First-principles data

r²SCAN+rVV10 gives I-42d AgGaTe2(110) on P42/mnm TiO2(100) a work of separation (WoS) of 0.474 J m⁻², a shortest interatomic distance across the interface of 1.95 Å and an interface dipole of -0.235 eV.
r²SCAN+rVV10 with HSE06 band edges predicts that cubic ZnS(110) deposited on orthorhombic LaAsTe(001), lattice match 2 has a valence band discontinuity ΔEv (positive if higher in the film) of -1.89 eV and a conduction band discontinuity ΔEc (positive if higher in the film) of 1.06 eV.
r²SCAN+rVV10 gives orthorhombic CuTe(001) deposited on orthorhombic Bi2GeO5(110) a shortest interatomic distance across the interface of 3.52 Å and an interface dipole of -0.0530 eV.
r²SCAN+rVV10 gives cubic Ar(111) deposited on hexagonal ZnS(10-10) [4H polytype] a work of separation (WoS) of 0.151 J m⁻², a shortest interatomic distance across the interface of 3.20 Å and an interface dipole of -0.369 eV.
r²SCAN+rVV10 gives P41212 Ti5Si4(101) on I4/mmm Ba2ZrS4(001), fit 2 (remark: this method failed a lab check: work of separation) a work of separation (WoS) of 1.29 J m⁻².
r²SCAN+rVV10 gives orthorhombic Zr2Se(100) deposited on monoclinic Ni3Sn4(20-1) a work of separation (WoS) of 1.74 J m⁻², a shortest interatomic distance across the interface of 2.27 Å and a CPD of -0.480 eV.
r2SCAN meta-GGA gives Ni6InTe2 [I4mm] an average volume per atom of 15.1 Å3/atom.
r²SCAN+rVV10 with HSE06 band edges gives Fm-3m Pt(111) on C2/m As2Te3(100) (remark: this method failed a lab check: a barrier's change between two metals on one substrate) an electron Schottky barrier of 0.295 eV and a hole Schottky barrier of 0.371 eV.
r²SCAN+rVV10 predicts that Pm-3m MgPd(110) on C2/m Sc2Si2O7(110) has a shortest interatomic distance across the interface of 2.00 Å and an interface dipole of 0.530 eV.
HSE06+SOC gives the Si–SiGe (31.25% Ge) heterointerface, coherently strained to (110)-oriented Si0.6875Ge0.3125 a conduction band discontinuity ΔEc (positive if higher in the second layer) of 0.172 eV, a valence band discontinuity ΔEv (positive if higher in the first layer) of -0.184 eV, a calculated bandgap of the first layer of 1.03 eV and a calculated bandgap of the second layer of 1.02 eV.
r²SCAN+rVV10 with HSE06 band edges gives cubic CaF2(111) deposited on cubic CaO(100) a valence band discontinuity ΔEv (positive if higher in the film) of -3.83 eV and a conduction band discontinuity ΔEc (positive if higher in the film) of 0.352 eV.
r²SCAN+rVV10 with HSE06 band edges gives P63/mmc WSe2(0001) on F-43m GaSb(111)A a valence band discontinuity ΔEv (positive if higher in the film) of -1.01 eV and a conduction band discontinuity ΔEc (positive if higher in the film) of -0.205 eV.